Q: What does DFT-r2SCAN give for Th3P4 (thorium phosphide) (space group I-43d, no. 220)?
A: The lattice thermal conductivity along c at 600 K by the Boltzmann equation in r2SCAN is 2.18 W/(m K).